Calculated properties

Q: What does r²SCAN give for an O atom (bonded to 3 Ga; 3.15 Å from the defect) at an O vacancy holding one H (charge +1; as H on metal; the missing O was bonded to 3 Ga and 1 Zn; nearest metals Ga at 2.1 Å, Zn at 2.2 Å, Ga at 2.4 Å, Ga at 2.5 Å and Ga at 3.1 Å) in amorphous InGaZnO4 of low density (5.53 g/cm³) (remark: such values missed their lab check; a learned potential made the glass; the structure isn't a minimum in HSE06)?
A: The ¹⁷O NMR quadrupolar coupling parameter C_Q is 5.48 MHz and the electric field gradient asymmetry parameter is 0.21.

Q: What does PBEsol on HSE06 geometries give for Si on Al's site next to a vacancy of Al in α-Al2O3 in R-3c (charge -1, spin 1/2, about C1 symmetry, nucleus: Al with 6 O at 1.83 to 1.97 Å, 1.87 Å from the atom with the most spin) (remark: the isotropic part lacks core polarization)?
A: The isotropic hyperfine parameter a for ²⁷Al is -18.6 MHz and the axial part b of the aluminum-27 hyperfine interaction (A∥ = A_iso + 2b) is 0.90 MHz.

Task: estimate the transition-state theory on HSE06-D3(BJ)//r²SCAN+rVV10 result for the reaction O-H* + Ru(tmm)(CO)3 → O-Ru(CO)3(tmm·H)* (Ru(tmm)(CO)3 = tricarbonyl(trimethylenemethane)ruthenium) at a full inhibitor layer of trimethoxy(propyl)silane (bound by Si(nPr)(OMe)3 + H* → SiC5H13O2* + CH4O; 1.6 per nm²), less one molecule per cell, on amorphous Ta₂O₅ surface bearing 4.7 OH groups per nm² (surface cell area 1.27 nm², p = 10 Pa) (remark: not checked against measurements; one patch of a glass that a learned potential made; the slab has a lower form; with estimated vibrations).
Answer: Arrhenius activation energy for reaction from the adsorbed state (250 °C) 1.17 eV, log10 k_fwd (k_fwd in s⁻¹, adsorbed reactant) at 250 °C 1.5, log kb (base 10, backward reaction, s⁻¹) at 250 °C 0.7 and base-10 logarithm of the per-site forward rate in s⁻¹ at 250 °C, assuming no reverse reaction -5.3

Task: estimate the LAK on r²SCAN geometries result for an O atom (bonded to 3 Zn; 3.76 Å from the defect) at an O vacancy holding two H (charge +2; as one H on metal and a hydroxyl; the missing O was bonded to 1 Ga and 3 Zn; nearest metals Ga at 1.9 Å, Zn at 1.9 Å, Zn at 2.1 Å, Zn at 2.8 Å and Zn at 3.3 Å) in non-crystalline Ga-Zn oxide of metal composition Ga:Zn = 1:2 (remark: such values missed their lab check; a learned potential made the glass).
Answer: ¹⁷O NMR quadrupolar coupling parameter C_Q 3.51 MHz

Task: estimate the r²SCAN-D4//ωB97X-D3(BJ) result for the gas-phase ion-pair process e⁻ + Co(CO)(NO)(PF₃) → Co(CO)(NO)⁺ + PF₃⁻ + e⁻ (remark: not checked against measurements).
Answer: thermochemical threshold at 0 K 9.64 eV

Q: What does DD-PBE0 on r²SCAN geometries give for an extra Rb atom in organosilicate glass (SiCOH) with CH2 as a quarter of its bridges (charge +1, mean over cells) (remark: not checked against measurements; the glass is a bond-switching model)?
A: The migration barrier over 10 Å from the lowest-energy site is 1.36 eV.

Task: estimate the ωB97M-V//ωB97X-D3(BJ) result for gaseous SnHF (name: fluorohydridotin).
Answer: ΔE for cation relaxation from the neutral equilibrium structure -0.15 eV and energy of the relaxed anion relative to the anion at the neutral geometry -0.08 eV

Task: estimate the r²SCAN+rVV10 result for a β-Ga₂O₃ film (C2/m phase, (001) orientation, free-standing, 6 cation layers) (4 HF adsorbed per side per 37 Å², (2×1) surface unit cell, indices of the 12.2 × 3.0 × 5.8 Å bulk cell) (remark: not checked against measurements).
Answer: cation layer 1–2 spacing (surface layer = 1, avg. of both sides) 2.712 Å, cation layer 2–3 spacing (surface layer = 1, avg. of both sides) 2.932 Å and cation layer 3–4 spacing (surface layer = 1, avg. of both sides) 2.713 Å

Task: estimate the r²SCAN+rVV10 result for Pt(MeCp)Me3 adsorbed on bare θ-TaN(0001), ending in Ta (non-dissociative adsorption, θ = 1.12 nm⁻²) (remark: partly dissociated, with a bond stretched by over 18%; the surface is metastable, as it has a lower form; at best metastable, as a reacted form is lower in r2SCAN+rVV10).
Answer: adsorbate net charge from Bader analysis -1.71 e and adsorbate-induced work-function shift, Δφ -1.49 eV

Task: estimate the transition-state theory on HSE06-D3(BJ)//r²SCAN+rVV10 with a CCSD(T) cluster correction result for the reaction GeH4(g) + Cl* → H* + GeH3Cl(g) (exchange with a surface group; the two bonds swap partners) at a surface Si atom on Cl/Si(111) (periodic surface cell, 1.15 nm²) (remark: not checked against measurements).
Answer: lg(r/s⁻¹) per free surface site, gas → TS, 1 Torr, 400 °C -14.9, lg(r/s⁻¹) per free surface site, gas → TS, 1 Torr, 600 °C -10.9, lg(r/s⁻¹) per free surface site, gas → TS, 1 Torr, 800 °C -8.3 and lg(r/s⁻¹) per free surface site, gas → TS, 1 Torr, 1000 °C -6.5

Task: estimate the r²SCAN+rVV10 result for a free-standing (112) film of 6 cation layers cut from tetragonal (P42/nmc) Hf0.5Zr0.5O2 (indexed on a 3.6 × 3.6 × 5.2 Å cell, Hf and Zr in alternate planes, bare) (remark: not checked against measurements; the film left that phase as it relaxed, and what it became depends on the search).
Answer: mean nearest-neighbor cation–anion distance in cation layer 1 from the surface (two-face average) 2.067 Å, mean nearest-neighbor cation–anion distance in cation layer 2 from the surface (two-face average) 2.130 Å and mean nearest-neighbor cation–anion distance in cation layer 3 from the surface (two-face average) 2.134 Å

Q: What does r²SCAN+rVV10 give for Ru adatom on freestanding pristine h-BN monolayer, biaxially stretched by 2% (as adsorbed)?
A: The q_Bader(Ru) is 0.25 e, the Hirshfeld-partitioned spin magnetization on Ru is 1.85 μB, the total magnetic moment is 2 μB, the minimum Ru–B distance is 2.28 Å and the minimum Ru–N distance is 2.35 Å.

Task: estimate the r²SCAN+rVV10 result for a 2-atom Cu cluster on bare Si0.5Ge0.5(100), with buckled dimers (p(2×2)) (unreacted adsorbed state) (remark: this method missed its lab check; an atom lies within the surface).
Answer: energy of the heaped or upright form less the flat-lying form 0.10 eV

Q: What does rev-vdW-DF2 give for solid Sn(C5H10NS2)2(tBu)2 (C5H10NS2 has SMILES CC(C)N(C)C(=S)[S-]) (molecular crystal, SG P2/c, 2 f.u./primitive cell)?
A: The ⟨Sn–S⟩ is 2.617 Å, the ⟨Sn–C⟩ is 2.284 Å, the nearest S–H distance between neighboring molecules is 2.79 Å, the shortest intermolecular H···H distance is 2.19 Å and the shortest intermolecular C···C distance is 3.43 Å.

Q: What does r²SCAN on r²SCAN+rVV10 geometries give for the reaction Si-CH3 + HF → Si-F + CH4 of one molecule with one Si-CH3 bond in carbon-doped oxide (SiCOH) with one CH3 for every three Si (amorphous Si₃₀C₁₀O₅₅H₃₀ model) (representative scissile bond of 1.84 Å, attacked Si center bearing 3 O and 1 C, departing C bearing 3 H and 1 Si, angled 111°, 111° and 111° from that bond) (remark: the same calculation in r2SCAN+rVV10 missed its lab check on reaction energies; the glass is a bond-switching model)?
A: The net reaction energy (zero at infinitely separated molecule and glass, byproduct evolved as free gas, exothermic negative) is -1.61 eV.

Q: What does one-shot HSE06 on r²SCAN+rVV10 orbitals and geometries give for a free-standing (110) film of 3 cation layers cut from non-polar orthorhombic (Pbcn) ZrO2 (indexed on a 5.0 × 5.6 × 5.2 Å cell, bare) (remark: not checked against measurements; the Pbcn crystal isn't quite a minimum; it may have no barrier to the lower form; only metastable; the k-mesh can miss a band edge)?
A: The bulk-referenced electron affinity (average of the two surfaces) is 1.08 eV.

Q: What does r²SCAN+rVV10 give for the reaction Hf(MeCp)2Me(OMe) → Hf(MeCp)2(OMe)* + Me* (Hf(MeCp)2Me(OMe) = methoxo(methyl)bis(methylcyclopentadienyl)hafnium) at a full inhibitor layer of acetic acid (bound by AcOH → C2H3O2* + ½ H2; 6.7 per nm²) on clean Cu(111) surface (simulation cell cross-section 1.48 nm²) (remark: an unconfirmed saddle; its electronic state is in doubt; the inhibitors move aside, over an unknown barrier)?
A: The Bader charge of the reacting Cu atom at the transition state is 0.46 e, the Bader charge of the reacting Hf atom at the transition state is 2.03 e and the Bader charge of the reacting C atom at the transition state is -0.27 e.

Task: estimate the DD-r²SCAN + one-dimensional multiphonon theory with HSE06 coupling result for Sn_Hf in monoclinic hafnia in P2₁/c, #14 (μ_tot(q = +1) = 1 μB, μ_tot(q = 0) = 0 μB) (remark: the host also self-traps holes; from an extrapolated curve; near or past the s-wave limit, so it only shows fast capture; such values missed their lab check badly, and real capture can be far faster).
Answer: hole capture cross-section σp at 300 K via direct multiphonon emission, defect charge q = 0 before capture 1.9e-14 cm²

Task: estimate the GGA-PBEsol result for wurtzite GaN with Zn on 12.5% of the cation sites and Zr on 12.5% of the cation sites (stress-free, one quasi-random Ga36Zn6Zr6N48 cell) (remark: not checked against measurements).
Answer: square of the thickness-mode electromechanical coupling factor kt 7.3 %

Q: What does binary-encounter-Bethe (BEB) theory on Hartree-Fock orbitals with an ωB97M-V threshold give for gaseous Fe(allyl) (name: (allyl)iron) (remark: not checked against measurements; Hartree-Fock's electronic state may differ from DFT's; a ground state's spin is unsure)?
A: The maximum total electron-impact ionization cross section is 11.1 Å² and the energy of the electron-impact ionisation cross-section maximum is 69 eV.

Q: What does RPBE//rev-vdW-DF2 give for SiIN(C(CH3)(NCH(CH3)2))(CH(CH3)2) adsorbed on Ni-terminated δ-Ni2Si(100) (axes b < a < c) (remark: the same calculation in rev-vdW-DF2 missed its lab check)?
A: The ΔE_form against gas-phase CH₄, NH₃, SiH₄, HI and H₂ is 6.82 eV.

Q: What does harmonic transition-state theory on r²SCAN+rVV10//rev-vdW-DF2 give for the elementary step *SiI → *I + *Si on the Si-terminated tetragonal MoSi₂(112) surface (remark: the same calculation in rev-vdW-DF2 missed its lab check on barriers)?
A: The log10 of the reverse rate constant in s⁻¹ at 300 °C, per site at unit coverages is 6.2.

Q: What does r²SCAN-D4//ωB97X-D3(BJ) give for the gas-phase dissociative ionization e⁻ + GeCl3(OiPr) → GeCl2(OiPr)⁺ + Cl + 2 e⁻ (remark: not checked against measurements)?
A: The thermochemical threshold at 0 K is 11.68 eV.

Q: What does rev-vdW-DF2 give for SiH3CH2CHCH2 adsorbed on Si-terminated CoSi2(111)?
A: The shortest interfacial C–Co bond, adsorbate C to surface Co is 2.10 Å, the shortest interfacial C–Si bond, adsorbate C to surface Si is 2.13 Å, the longest C-C bond length in the adsorbate is 1.51 Å, the C–Si bond distance in the adsorbate is 1.90 Å and the Si–H bond distance in the adsorbate is 1.49 Å.

Task: estimate the optB88-vdW//rev-vdW-DF2 result for the reaction Al(hfac)* → Al* + hfac* on Ir(111) (hfac: hexafluoroacetylacetonate) (remark: this method puts whole depositions too far uphill).
Answer: reaction energy with each species adsorbed separately 1.40 eV

Q: What does ωB97X-D3(BJ) give for gaseous RuH(O)3(OH) (remark: a species has a lower, rearranged form)?
A: The magnitude of the dipole moment is 0.79 D.

Q: What does PBEsol + Boltzmann transport with a constant mean free path give for InNTi₂ in P6₃/mmc, #194 (DFT-r2SCAN optimised crystal structure) (remark: the same calculation in r2SCAN missed its lab check)?
A: The effective carrier density derived from the magnitude of the averaged Hall coefficient at 295 K is 1.68 ×10²² cm⁻³ and the μH/λ at 295 K (mean free path λ in nm) is 2.08 cm² V⁻¹ s⁻¹.

Task: estimate the r²SCAN molecular dynamics result for the As recoil in GaAs (gallium arsenide) in F4̄3m, #216 (14.3 eV transferred to an atom coordinated to 4 Ga, single event, 144 atoms per cell, 0 K, initial momentum along [0.75 0.4 1], 54° off the direction to a bonded atom, As lying 3.8 Å downrange at a lateral offset of 1.3 Å).
Answer: PE at 60.43 fs, referenced to the perfect lattice 9.72 eV, PE at 93.27 fs, referenced to the perfect lattice 9.76 eV, PE at 139.82 fs, referenced to the perfect lattice 11.60 eV, PE at 199.82 fs, referenced to the perfect lattice 11.39 eV, PE at 304.82 fs, referenced to the perfect lattice 10.98 eV and PE at 454.82 fs, referenced to the perfect lattice 10.71 eV

Q: What does HSE give for MoPt in Pmma (remark: not checked against measurements)?
A: The spin-summed Fermi surface area is 27.6 Å⁻², the mean Fermi velocity vF is 7.27 ×10⁵ m/s and the DOS at EF is 0.382 states/(eV atom).

Task: estimate the LAK + Boltzmann transport with a constant mean free path result for Ta3Ni2Si in Fd-3m (r2SCAN structure) (remark: the same calculation in r2SCAN missed its lab check; the mean Hall coefficient's sign depends on the scattering that is assumed).
Answer: weak-field ordinary Hall coefficient at 295 K -7.66 ×10⁻¹⁰ m³/C

Task: estimate the r²SCAN+rVV10 result for the reaction [C2H2N3]* + HfCp(NMe2)3 → NMe2* + [C2H2N3]Hf(C5H5)(NMe2)2 (HfCp(NMe2)3 = (cyclopentadienyl)tris(dimethylamido)hafnium) at a full inhibitor layer of 1,2,4-triazole (bound by triazole + OH* → C2H2N3* + H2O; 3.4 per nm²) on amorphous SiO₂ surface bearing 4.1 OH groups per nm² (simulation cell cross-section 1.45 nm²) (remark: not checked against measurements; a higher saddle may lie on the way; an unconfirmed saddle; one patch of a glass that a learned potential made; the slab has a lower form).
Answer: apparent activation energy relative to the separated reactants -0.58 eV and barrier height measured from the adsorbed state 0.33 eV

Q: What does scalar-relativistic r²SCAN give for the Nb + Ir system (two neutral atoms in free space) (most stable electronic state found)?
A: The energy separation of the two lowest-lying electronic configurations found at an internuclear distance of 0.35 Å is 0.67 eV, the energy separation of the two lowest-lying electronic configurations found at an internuclear distance of 0.4 Å is 0.45 eV, the energy separation of the two lowest-lying electronic configurations found at an internuclear distance of 0.45 Å is 0.52 eV, the energy separation of the two lowest-lying electronic configurations found at an internuclear distance of 0.5 Å is 0.26 eV, the energy separation of the two lowest-lying electronic configurations found at an internuclear distance of 0.6 Å is 0.17 eV and the energy separation of the two lowest-lying electronic configurations found at an internuclear distance of 0.7 Å is 0.06 eV.